We ran a mean-field microkinetic model on rev-vdW-DF2 (worse than guessing on published processes) on thermal ALD of Ru on Ru(10-11) from Ru(Me-amd)2(CO)2, then O2, then H2 (doses: 10 Pa for 2 s then 100 Pa for 10 s then 100 Pa for 10 s, with 5 s purges, Me-amd: N,N'-dimethylacetamidinate) (remark: this model missed its lab check; the precursor already loosens a ligand as it lands; the model has no sink for the precursor's carbon, so any that stays limits growth; saturation is unsure, as dense layers rebuild the surface; the precursor may go on decomposing, so the real window may end far lower; the film may be impure) and found that its lower limit of the ALD temperature window (scanned from 50 to 400 °C) is 150 °C.
When Au at an interstitial site (Au_i) in zincblende GeSi (ordered model, q = +1, n_def = 1×10²⁰ cm⁻³, without phonon-carrier scattering) is calculated with PBEsol (partly with r2SCAN force constants) + T-matrix and Boltzmann transport (remark: the same calculation in r2SCAN missed its lab check on dopants that give free carriers; the real, disordered material conducts heat much less well; rough, as an atom is too loosely held to be harmonic), the average phonon-defect relaxation rate 1/τ at 0.5 THz, force-constant change only is 0.013 ns⁻¹, the average phonon-defect relaxation rate 1/τ at 1 THz, force-constant change only is 0.25 ns⁻¹, the average phonon-defect relaxation rate 1/τ at 1.5 THz, force-constant change only is 2.2 ns⁻¹, the average phonon-defect relaxation rate 1/τ at 2 THz, force-constant change only is 74 ns⁻¹, the average phonon-defect relaxation rate 1/τ at 3 THz, force-constant change only is 86 ns⁻¹ and the average phonon-defect relaxation rate 1/τ at 4 THz, force-constant change only is 95 ns⁻¹.
We ran r2SCAN+rVV10 on one H atom on free-standing pristine monolayer 1H-MoS2 (remark: the atom probably desorbs more easily than it passes) and found that its zero-point correction to the barrier for crossing the sheet from where the species lands is -0.05 eV.
We ran r2SCAN+rVV10 on r2SCAN geometries on the recoil ejection of AlO from the surface of initially adsorbate-free Al(111) slab with O added at an areal density of 3.6 nm⁻² (outward kick normal to the surface on all of AlO including shared ligands, 6 Al-Al, 1 Al-O, 2 O-Al bonds to the surface, Al 0.61 Å below the highest atom, A = 0.83 nm², T = 0 K) (remark: the same calculation in r2SCAN missed its lab check on differences between elements' cohesive energies) and found that its neutral AlO removal energy at frozen geometry is 8.12 eV.
We ran RPBE//r2SCAN+rVV10 on the reaction Cl(g) → Cl(surface) on initially unpassivated palladium (111) surface with chlorine adsorbed to an areal density of 11.4 atoms/nm² (surface unit cell of 0.79 nm²) (remark: r2SCAN+rVV10 missed its lab check; a rebuilt layer, which a real surface needn't reach; its electronic state is in doubt; r2SCAN+rVV10's magnetism here may be an artefact) and found that its integral reaction energy at this coverage, averaged from zero coverage is -2.10 eV.
When polar orthorhombic ZrO2 (Pca2₁) with N on 3.12% of anion sites, charge-compensated by vacancies on 1.56% of O sites ((111) film, 0% biaxial strain, Zr32O61N2 supercell, uniform polarization reversal via the tetragonal phase) is calculated with r2SCAN+rVV10, the mean anion displacement between the two polarization states, relative to the cations is 0.532 Å and the effective charge per anion over the polarisation reversal path is -1.98 e.
When an As-for-Si substitution (AsSi) in orthorhombic nickel monosilicide [No. 62] (MnP structure, 96-atom host supercell) is calculated with r²SCAN (remark: so small an offset may be numerical), the displacement of As from the ideal lattice site is 0.02 Å.
We ran rev-vdW-DF2 on the elementary step AlH(CH3)2F* + RuF4* → Ru(CH3)F4* + AlH(CH3)F* on Al/Ru-terminated RuAl(110) (remark: this method puts whole depositions too far uphill) and found that its energy of reaction with all species adsorbed separately is -0.45 eV.
We ran LDA on r2SCAN+rVV10 geometries on a shorted metal-ferroelectric-metal structure of Pca2_1 Hf0.5Zr0.5O2(111) with Ru(0001) as top and bottom electrodes (6 cation planes thick, ordered alloy, hcp Ru strained to fit the film, abrupt single-domain model, polarization counted from cubic fluorite, with Mg in place of all the outermost cations and 1 O removed for each outermost cation at its top interface) (remark: not checked against measurements) and found that its difference in average electron barrier height of the two interfaces (polarization up minus down) is -0.39 eV and its Eup − E_down per unit area is 0.01 J/m2.
We ran GGA-PBEsol on Al at the Σ5 (210)[001] symmetric tilt grain boundary in bcc W (segregant areal density 1.11 nm^-2) (remark: the same calculation in r2SCAN missed its lab check) and found that its lowest segregation energy E_seg,min with respect to the most stable solute site in bulk W (negative if bound) is -0.76 eV.
When P-4m2 InAlP2 doped with 1.4×10^21 cm^-3 C on P sites (6.25% substitution) (periodically doped ordered alloy, neutral impurities, r2SCAN cell parameters from before doping, excluding SOC) is calculated with LAK on r2SCAN geometries (remark: not checked against measurements), the number of valence-band holes per acceptor is 1.
When interstitial C in zinc-blende BP [F-43m] (neutral, 1e20 defects/cm³) is calculated with r2SCAN + T-matrix and Boltzmann transport (remark: this method missed its lab check), the κ_lat(200 K) is 208 W/mK, the κ_lat(400 K) is 107 W/mK and the κ_lat(600 K) is 78.5 W/mK.
We ran r²SCAN on N diffusion within the Σ5 symmetric tilt grain boundary with (210) boundary plane and [001] tilt axis in fcc Ir (remark: this method missed its lab check) and found that its Q along [001] (formation + migration) is 0.68 eV, its Q along [1-20] (formation + migration) is 1.26 eV, its activation energy in the easiest direction minus the bulk value is -1.59 eV and its lowest grain-boundary diffusion activation energy relative to bulk, including the segregation energy is -2.81 eV.
We ran r²SCAN on Ta on Mo's site in Mo2C [Pbcn] (remark: not checked against measurements) and found that its heat of solution of tantalum (references: bulk Ta and bulk Mo) is -0.89 eV.
We ran r²SCAN on a pair made of a Zr-for-Y substitution and H at an interstitial site (Zr_Y–H_i) in cubic yttrium oxide (q = 0, Y site (6 × O, 2.28 Å)) (remark: such values missed their lab check) and found that its initial-state O 1s core-level binding energy shift relative to the pristine crystal for an atom 0.9 Å from the defect center is 0.28 eV, its initial-state O 1s core-level binding energy shift relative to the pristine crystal for an atom 2.4 Å from the defect center is 0.36 eV, its O 1s EB(defective) − EB(pristine), initial state only, single atom, 3rd highest value of 3 kinds of site at 2.8 Å from the defect centre is -0.11 eV, its initial-state ΔEB(O 1s) w.r.t. perfect crystal (one atom at r = 2.8 Å from defect center, 2nd highest value of 3 site types at this r) is -0.03 eV, its initial-state O 1s ΔBE referenced to the defect-free host (1 atom, distance to defect center 2.8 Å, algebraic maximum over 3 nonequivalent sites at that distance) is 0.38 eV and its initial-state O 1s core-level binding energy shift relative to the pristine crystal for an atom 3.3 Å from the defect center is 0.37 eV.
When MoI4 + Si2H6 → Mo(SiH3)2I4 (gas phase, oxidative addition) is calculated with ωB97X-D3(BJ), the first reactant's Hirshfeld charge on molybdenum is 0.34 e, the silicon-silicon internuclear separation in the reacting bond of the second reactant is 2.33 Å, the order of the reacting silicon-silicon bond in the second reactant from Mayer analysis is 0.95 and the q(Si) (Hirshfeld, reacting atom of reactant 2) is 0.2 e.
When a pair made of a Be-for-Ga substitution and a Te-for-As substitution (BeGa–TeAs) in cubic gallium arsenide (charge 0, C3v symmetry, local vibrational mode: the highest of 2, 2-fold degenerate) is calculated with PBEsol at r2SCAN's lattice, the harmonic wavenumber for a supercell of 64 lattice sites with single-k-point sampling is 508 cm-1.
When the surface reaction Mo(PF3)4(ads) → Mo(PF3)3(ads) + PF3(ads) on Mo/N-terminated β-Mo2N(001) is calculated with r2SCAN+rVV10//rev-vdW-DF2 (remark: the same calculation in rev-vdW-DF2 missed its lab check), the activation energy from the adsorbed reactant is 0.11 eV.
When the reaction Rh(Me-amd)(CO)2* → Rh(Me-amd)(CO)* + CO* on Rh(111) precovered with 10.2 H per nm² (1.57 nm² cell, Me-amd: N,N'-dimethylacetamidinate) is calculated with rev-vdW-DF2, the stretched Rh-O bond length in the TS geometry (bond breaking) is 2.29 Å, the rigid-slab imaginary frequency at the first-order saddle point, given as a positive number is 111 cm-1, the net charge on the adsorbate at the saddle point (Bader partitioning) is -0.23 e and the E_ZPE(TS) − E_ZPE(IS) is -0.02 eV.
When the reaction OH* + phenol → OPh* + H2O (surface group's replacement) on (101) face of α-cristobalite (SiO2) bearing 4.9 single silanols (≡Si–OH) per square nanometre (1.63 nm² surface cell) is calculated with transition-state theory on HSE06-D3(BJ)//r2SCAN+rVV10 with a ωB97M-V cluster correction (remark: not checked against measurements), the lg(k/s⁻¹) for passage over the barrier from the adsorbed state at 400 °C is 0.7.
When a surface Hf atom (bonded to 4 O and 2 F, and to Cl of the adsorbate; 0.9 Å below the adsorbate-free surface's top heavy atom) beside reacted SiCl4 (split into Cl3Si (on Hf and O) and Cl (on Hf)) on (001) facet of monoclinic-phase HfO2, fluorinated to 7.6 bridging F per nm² (surface coverage 0.95 nm⁻²) is calculated with r2SCAN on r2SCAN+rVV10 geometries (remark: one of several forms of this termination; the surface is metastable, as it has a lower form; other products may be lower), the ground-state QTAIM charge of Hf is 2.67 e and the net Bader charge of the core-ionized hafnium atom, core-hole charge included is 2.80 e.
We ran HSE06-D3(BJ)//r2SCAN+rVV10 with a ωB97M-V cluster correction on the etch step (*Si)2(*SiH)SiH + HCl(g) → (*Si)2SiHCl + *SiH2 (HCl breaking the Si-Si dimer bond; biaxially strained by +2%) on Si(100)(2×1) with two H atoms per dimer (one on each Si) (1.23 nm² supercell) (remark: not checked against measurements) and found that its pre-reaction adsorption energy (negative = favorable) is -0.21 eV.
When a shorted capacitor of polar (Pca21) Hf0.5Zr0.5O2 (001) between RuAl(110) electrodes (8 cation planes thick, ordered alloy, CsCl-type RuAl strained to fit the film, abrupt single-domain model, polarization counted from cubic fluorite, with 1/2 O added for each outermost cation at its top interface, polarized away from the top interface, planes counted from the interface that the polarization points away from) is calculated with r2SCAN+rVV10 (remark: not checked against measurements), the layer-projected DOS at the Fermi energy, cation layer 1 is 0.029 per eV per cation, the layer-projected DOS at the Fermi energy, cation layer 2 is 0.0012 per eV per cation, the layer-projected DOS at the Fermi energy, cation layer 3 is 9.8e-05 per eV per cation, the layer-projected DOS at the Fermi energy, cation layer 4 is 8.4e-06 per eV per cation, the layer-projected DOS at the Fermi energy, cation layer 5 is 3.8e-05 per eV per cation and the layer-projected DOS at the Fermi energy, cation layer 6 is 0.00045 per eV per cation.
When a Zn atom (with a share of the trapped electrons; neighbours O at 1.95 and 2.04 Å; H at 1.74 Å; nearest metal In at 2.57 Å; 1.15 Å from the defect) at an O vacancy holding one H (charge -1; as H on metal; the missing O was bonded to 1 In and 2 Zn; nearest metals Zn at 1.2 Å, In at 1.8 Å, Zn at 2.0 Å, Zn at 3.2 Å and Zn at 3.3 Å) in amorphous oxide with a metal composition of In:Ga:Zn = 2:1:3 is calculated with r2SCAN ΔSCF (remark: not checked against measurements; a learned potential made the glass; it may ionize in a larger cell; metals trap two of the electrons, and in HSE06 such forms are almost never as stable as charge +1; without the cell's charged background, about 0.2 eV higher per unit of positive charge), the Zn 2p binding energy relative to the average for zinc in the defect-free film is 0.15 eV.